compound; space group; system; functional; result
TlHSnF₆; P1; neutral F-site vacancy (site 6 of 6), calculated in a cell of 36 atoms; r²SCAN; "net spin magnetisation per cell 1 μB; largest atomic spin magnetic moment 0.397 μB"
MgYNi2Si2; P-3m1; -; PBEsol; "elastic tensor component C33 176.6 GPa; elastic tensor component C44 63.19 GPa; polycrystalline Poisson's ratio ν (Hill average) 0.263; longitudinal sound speed in the polycrystalline material 6.403 km/s; transverse wave speed cT in a polycrystalline solid 3.631 km/s; Debye temperature from elastic wave velocities 483.9 K"